Computed values

Formula, System, Theory, Remark, "Molecular E_ads, negative for exothermic adsorption [eV]"
monoclinic HfO2(-111) hydroxylated to 2.3 OH/nm² at terminal sites and 2.3 OH/nm² at bridging sites, "RuO4 adsorbed, A = 1.31 nm² per cell", ωB97M-V//r²SCAN+rVV10, not checked against measurements, -1.13
amorphous SiO2 with 4.1 OH/nm², "bis(ethylcyclopentadienyl)ruthenium adsorbed on a full inhibitor layer of phenol (bound by phenol + OH* → C6H5O* + H2O; 4.1 per nm²), less one molecule per cell,, A = 1.45 nm² per cell", optB88-vdW//r²SCAN+rVV10, not checked against measurements; one patch of a glass that a learned potential made; the slab has a lower form, -1.13